Simulation summary

| formula | space group | system | theory | remark | result |
|---|---|---|---|---|---|
| Bi2Fe4SO8 | Pm | far pair | PBEsol+DMFT | not the ground state | long-time d-shell moment in the paramagnet (maximum over sites) 4.703 μB; largest unscreened (instantaneous) d-shell local moment 4.730 μB |
| ordered Cd0.5Hg0.5S(110) surface | I-42d | 4.1 Å film | optB88-vdW | doubtful: it includes the strain energy of another functional's geometry | E_surf 0.40 J m-2 |
| CdCrF6 | R-3 | neutral cadmium antisite on the chromium site, 32-atom cell | r2SCAN+rVV10 | - | total spin moment ms of the cell 4 μB; largest single-site spin moment (m_max) 1.394 μB |
| Ba2SrMg3O6 | C2 | - | HSEsol | - | volume 15.9 A^3/atom |
| CuFeSb(11-20) surface | R3m | 6.1 Å film | r²SCAN | - | average nearest-neighbor distance ⟨dNN⟩ 2.470 angstrom; film thickness (nucleus to nucleus) 5.469 angstrom; shortest nearest-neighbor distance 2.317 angstrom |
| Sc3CoIn3Ge2 | P-62m | - | r²SCAN | - | volume 19.2 A^3/atom |
| ScZnIn2(001) surface | Cmcm | 7.4 Å film | HSE | doubtful | DOS near EF (about ±0.2 eV) 0.506 states/eV per atom |
| PbTe2(001) surface | Pnnm | 4.7 Å film | rev-vdW-DF2 | - | EA 3.83 eV |
| Mg4N2HF | Imma | - | r²SCAN | doubtful: the cell and its end members may not have kept one structure | energy of mixing ΔE_mix (reference states: Mg2NF and Mg2NH, both in space group Fd-3m) 3.450 meV per atom |
| WSe6ICl6 | P-1 | substitutional sulfur on the selenium site (site 3 of 3), 1 in 12 | r2SCAN+D3(BJ) | - | unit-cell parameter a 6.675 angstrom; b lattice parameter 7.387 angstrom; c lattice constant 7.976 angstrom; mean dopant–neighbour distance over the 2 closest atoms 2.211 angstrom; ΔV/V (per-atom volumes) -0.653 % |
| NaMgSb | P4/nmm | substitutional cadmium on the sodium site, 25% Cd | LDA | - | calculated HOMO-LUMO energy gap ΔEHL 0.000 eV |
| WAlO4 | C2/m | Ti substituting for Al, 1 in 8 | HSE | doubtful: a missing or small moment may come from starting with too little spin, or none | calculated width of the largest electronic gap close to EF 1.956 eV; calculated HOMO-LUMO energy gap ΔEHL 0.000 eV |
| cubic indium(III) phosphide | F-43m | substitutional antimony on the indium site, 1 in 16 | HSE | doubtful: it includes the strain energy of another functional's geometry | substitutional energy 2.47 eV |
| Ca2TiPd3Sb4 | P-4m2 | neutral antimony antisite on the palladium site (4-fold site), 30-atom cell, from the pure elements | r²SCAN | - | formation enthalpy 2.30 eV |
| ordered Hf2CSi0.5Ge0.5(11-20) surface | P-6m2 | 8.1 Å film | rMS-RPBEl | - | DOS near EF (about ±0.2 eV) 0.486 states/eV per atom |
| Rb2PuO2Br4 | C2/m | - | r²SCAN | - | total magnetic moment per atom 0.22 μB/atom |
| TiMn2Sb | Fm-3m | neutral manganese vacancy, 32-atom cell, from the pure elements | r2SCAN+rVV10 | doubtful | formation enthalpy 0.16 eV |
| Ba2MgTeO6 | Fm-3m | substitutional rubidium on the barium site, 1 in 8 | r2SCAN+D3(BJ)+SOC | - | substitutional energy 5.20 eV |
| NbPt3 | - | (100) film, about 9 Å thick, with Au for the outermost Pt | rMS-RPBEl | - | E_vac − EF 4.94 eV |
| AsNO | Cc | - | LDA | - | CBM effective mass 0.56 m_e |
| ordered Mg0.25Zn0.75S0.5Te0.5 | Pmm2 | - | HSE | - | calculated band gap Eg 2.13 eV |
| MgNi4Al8 | C2/m | neutral nickel antisite on the aluminum site (10-fold site), 26-atom cell | r²SCAN | - | average outward displacement of the defect's nearest neighbors -0.059 angstrom; maximum displacement of a host atom from its unrelaxed position 0.196 angstrom |
| MgZn6O7 | R3m | neutral zinc vacancy (site 1 of 6), 42-atom cell | r²SCAN | - | average outward displacement of the defect's nearest neighbors 0.227 angstrom; maximum displacement of a host atom from its unrelaxed position 0.247 angstrom |
| IrRhZnSn | - | (110)-oriented film, about 9 Å thick | r²SCAN | - | DOS near EF (about ±0.2 eV) 0.537 states/eV per atom |